{"formula": "DyCuIn(0001)", "sg": "P6̄2m", "xc": "DFT (r2SCAN)", "surface energy [J/m2]": 1.37}
{"formula": "ZnI₂Cl(111̄)", "sg": "C2", "xc": "DFT (r2SCAN)", "remark": "may be polar", "surface energy [J/m2]": 0.22}
{"formula": "Tl₂Sb₂O(PO₄)₂(001)", "sg": "P2₁/c", "xc": "DFT (r2SCAN)", "surface energy [J/m2]": 0.22}
{"formula": "TlGdTi2O6", "sg": "Pmn21", "case": "(210) surface", "xc": "DFT (r2SCAN)", "surface energy [J/m2]": 0.52}
{"formula": "K₅O(001)", "sg": "Pmmn", "xc": "DFT (r2SCAN)", "surface energy [J/m2]": 0.10}
{"formula": "Sc₃SiSe₂(150)", "sg": "Immm", "xc": "DFT (r2SCAN)", "surface energy [J/m2]": 0.75}
{"formula": "TiSnF₆(001)", "sg": "P1", "xc": "DFT (r2SCAN)", "remark": "may be polar", "surface energy [J/m2]": 0.26}
{"formula": "Tl₂SrTiS₄(021)", "sg": "P2₁2₁2", "xc": "r²SCAN+rVV10", "surface energy [J/m2]": 0.42}
{"formula": "BaAg₂GeTe₄(101)", "sg": "I222", "xc": "r²SCAN+rVV10", "remark": "perhaps lowered by a distortion", "surface energy [J/m2]": 0.47}
{"formula": "Ba₃Ag₄Ga₄(114)", "sg": "Immm", "xc": "DFT (r2SCAN)", "surface energy [J/m2]": 0.60}
{"formula": "P2S3", "sg": "P21/c", "case": "(010) surface", "xc": "r²SCAN+rVV10", "surface energy [J/m2]": 0.15}
{"formula": "K₂Sr₆Cd₇Ge₃₉(31̄2̄1)", "sg": "R3", "xc": "r²SCAN+rVV10", "remark": "may be polar", "surface energy [J/m2]": 0.81}